Compound; Space group; Theory; Direct-transition absorption onset at α = 1 × 10⁴ cm⁻¹ [eV]; Calculated absorption threshold measured from the band-gap energy [eV]; Direct-transition absorption onset at α = 10 × 10⁴ cm⁻¹ [eV]; Direct optical absorption coefficient α at λ = 589 nm [per μm]; Ideal solar cell efficiency for a 0.5 μm thick absorber with direct absorption only [%]
orthorhombic Mg5(BO3)3F; Pnma; r²SCAN shifted to the HSE06 gap; 7.88; 0.61; 8.92; 0.00; 0.0
monoclinic SrLaAlS4; P2_1/m; r²SCAN shifted to the HSE06 gap; 3.50; 0.87; 4.09; 0.00; 1.7
monoclinic Ba3Si3ON5Cl; Cc; r²SCAN shifted to the HSE06 gap; 3.90; 1.12; 5.02; 0.00; 0.9
monoclinic RbBa(NH2)3; C2/c; r²SCAN shifted to the HSE06 gap; 3.59; 0.12; 5.34; 0.00; 0.8
trigonal KTlSnF6; P-31c; r²SCAN shifted to the HSE06 gap; 5.75; 0.15; 6.05; 0.00; 0.0
rhombohedral NaIn2UBr6; R3; r²SCAN+U shifted to the HSE06 gap; 2.95; 0.07; 3.45; 0.00; 5.0
orthorhombic LiCaVO4; Cmcm; r²SCAN shifted to the HSE06 gap; 5.33; 0.09; 5.66; 0.00; 0.0
ZnS; P63mc; r²SCAN shifted to the HSE06 gap; 3.41; 0.02; 4.57; 0.00; 1.6
monoclinic Ni2V2O7; C2/m; r²SCAN+U shifted to the HSE06 gap; 3.35; 0.12; 3.39; 0.00; 1.9
orthorhombic BaMg2S3; Immm; r²SCAN shifted to the HSE06 gap; 3.62; 0.68; 4.56; 0.00; 0.9
monoclinic K2AsS3; C2/m; r²SCAN+rVV10 shifted to the HSE06 gap; 3.10; 0.07; 3.25; 0.00; 3.2
monoclinic Sr3Ta2O8; C2/c; r²SCAN shifted to the HSE06 gap; 5.81; 0.20; 6.16; 0.00; 0.0